DFT results

WO3 (P4/nmm), -3% biaxial strain in the (001) plane / GGA-PBE / energy relative to the unstrained cell: 31.62 meV/atom / mean in-plane stress, positive in tension: -10.85 GPa
tetragonal HfNbO4 (I4_1/amd) / LDA / formation energy: -3.41 eV per atom
B1 GaAs / GGA-PBE (remark: doubtful: it includes the strain energy of another functional's geometry) / energy relative to the zinc blende structure: 329.8 meV/atom
In2NiAg2Cu7 (Pmm2) / MACE-MPA-0 (machine-learned potential) / lowest optical phonon at the zone centre (negative if imaginary): 57.78 cm⁻¹